Simulation summary

Holes in Sr2ScInS5 (space group Cmc21) was studied in r2SCAN + spin-orbit coupling, where its Seebeck coefficient at 600 K (doping 1e+18 per cm³) equals 639 μV/K, its Seebeck coefficient at 600 K (doping 1e+19 per cm³) equals 442 μV/K, its Seebeck coefficient at 600 K (doping 1e+20 per cm³) equals 255 μV/K and its Seebeck coefficient at 600 K (doping 1e+21 per cm³) equals 109 μV/K.